Calculated properties

1. zinc-blende CdTe (space group F-43m), interstitial Te, net spin 0 μB at charge +2 and 1 μB at charge +1: HISS (remark: the same atoms are lower as another defect; one vibration describes it poorly; such values missed their lab check) effective vibrational energy ħΩ of the charge +2 state along the +2/+1 configuration coordinate 12 meV, dimensionless Huang–Rhys coupling constant S for the defect relaxing in charge state +1 from its charge +2 geometry 110, effective vibrational energy ħΩ of the charge +1 state along the +2/+1 configuration coordinate 13 meV
2. wurtzite GaN (space group P63mc), Mg on Ga's site next to Zn on Ga's site, net spin 2 μB at charge 0 and 1 μB at charge -1: DD-r2SCAN (remark: such values missed their lab check) effective vibrational energy ħΩ of the charge 0 state along the 0/-1 configuration coordinate 21 meV, reorganisation energy λ for q = -1, starting at the q = 0 equilibrium geometry 0.23 eV, dimensionless Huang–Rhys coupling constant S for the defect relaxing in charge state -1 from its charge 0 geometry 3.8, effective vibrational energy ħΩ of the charge -1 state along the 0/-1 configuration coordinate 38 meV, PL FWHM (0 K, electron capture, initial charge 0) 0.32 eV
3. zinc-blende ZnS (space group F-43m), P on S's site, net spin 1 μB at charge 0 and 0 μB at charge -1: r²SCAN (remark: such values missed their lab check) effective vibrational energy ħΩ of the charge 0 state along the 0/-1 configuration coordinate 16 meV, reorganisation energy λ for q = -1, starting at the q = 0 equilibrium geometry 0.31 eV, dimensionless Huang–Rhys coupling constant S for the defect relaxing in charge state -1 from its charge 0 geometry 13, effective vibrational energy ħΩ of the charge -1 state along the 0/-1 configuration coordinate 20 meV, PL FWHM (0 K, electron capture, initial charge 0) 0.22 eV
4. alpha-Al2O3, magnesium dopant on an aluminum site, net spin 2 μB at charge +1 and 1 μB at charge 0: HSE (remark: such values missed their lab check) effective vibrational energy ħΩ of the charge +1 state along the +1/0 configuration coordinate 48 meV, reorganisation energy λ for q = 0, starting at the q = +1 equilibrium geometry 1.50 eV, dimensionless Huang–Rhys coupling constant S for the defect relaxing in charge state 0 from its charge +1 geometry 22, effective vibrational energy ħΩ of the charge 0 state along the +1/0 configuration coordinate 60 meV
5. low quartz (SiO2), interstitial fluorine atom, net spin 0 μB at charge +1 and 1 μB at charge 0, in a metastable form at charge +1: HSE (remark: the same atoms are lower as another defect; one vibration describes it poorly; such values missed their lab check) effective vibrational energy ħΩ of the charge +1 state along the +1/0 configuration coordinate 34 meV, dimensionless Huang–Rhys coupling constant S for the defect relaxing in charge state 0 from its charge +1 geometry 180, effective vibrational energy ħΩ of the charge 0 state along the +1/0 configuration coordinate 29 meV, PL FWHM (0 K, electron capture, initial charge +1) 1.02 eV